## SiHN(CH3)2_ad → N(CH3)2_ad + SiH_ad on NiSi(010) (Ni/Si-term., b < a < c)
rev-vdW-DF2 results
remark: not checked against measurements
surface reaction energy ΔE, each adsorbate in its own cell: 0.15 eV

## Si on Se's site in free-standing monolayer 1T-SnSe2
dielectric-dependent range-separated hybrid r2SCAN results
remark: the same atoms are lower as another defect; such values missed their lab check
(0/−2) charge transition level above the VBM: 2.41 eV
(0/−2) charge transition level below the CBM: -0.05 eV
ε(0/-2) − E_vac: -4.63 eV